{"formula": "C15 ScAl2", "sg": "Fd-3m", "xc": "PBE", "DOS within ~0.2 eV of EF [states/eV per atom]": 0.612}
{"formula": "Ni2Si", "sg": "P-62m, No. 189", "xc": "PBEsol", "computed energy gap [eV]": 0.00, "lab value": "Ni2Si (Pnma): band gap 0 eV (metallic, no gap)"}
{"formula": "FeInO3", "sg": "P6_3/mmc, No. 194", "case": "-2% biaxial strain in the (0001) plane", "xc": "PBEsol", "DOS within ~0.2 eV of EF [states/eV per atom]": 0.646, "spin polarization near EF [%]": -82.38, "highest spin moment of any atom [Bohr magnetons]": 2.294, "strain-induced change in total energy [meV per atom]": 9.016, "mean in-plane stress (negative in compression) [GPa]": -6.144}
{"formula": "GeMoSi3W", "sg": "Cm, No. 8", "case": "+3% biaxial strain in the (001) plane", "xc": "LDA", "DOS within ~0.2 eV of EF [states/eV per atom]": 0.178}
{"formula": "beta-quartz GeO2", "xc": "PBE", "density [g/cc]": 3.441, "average distance from each atom to its closest neighbor [Å]": 1.750, "cell parameter a [Å]": 5.426, "lattice constant c [Å]": 5.942, "avg. NN distance at the Ge site (4 neighbors) [Å]": 1.750, "lab value": "GeO2 (phase not stated): density 4.228 g/cm³ (298 K)"}
{"formula": "CuPt-ordered AsGa2P", "xc": "GFN1-xTB (tight binding)", "remark": "without LO-TO splitting", "ω_max(Γ) [1/cm]": 303}
{"formula": "CoNaO2", "sg": "Pmmn, No. 59", "xc": "MACE-MPA-0+D3(BJ) (machine-learned potential)", "volume [Å3/atom]": 10.3}
{"formula": "FeRu", "sg": "P4/mmm", "case": "-0.5% uniaxial strain along [100]", "xc": "SevenNet-l3i5 (machine-learned potential)", "remark": "without LO-TO splitting", "ω_max(Γ) [1/cm]": 306}